formula & system & functional & remark & initial-state Si 2p binding-energy shift caused by the defect (mean over 2 atoms 3.9 Å from the defect's centre, the highest in value of 3 sorts there) [eV] & defect-induced Si 2p BE shift in the initial-state approximation (one atom, 4.3 Å from the defect center) [eV] \\
\hline
structural model 3 of SiO₂ on (001)-oriented Si & Si vacancy (charge +1; spin moment 1 μB; 4.8 Å into the Si from the interface; nearest its centre are Si at 1.9 Å, Si at 2.0 Å and Si at 2.4 Å) in a stack & PBEsol on HSE06 geometries & atoms' shifts narrowly missed their lab check; one small model of the interface & 0.36 & 0.17 \\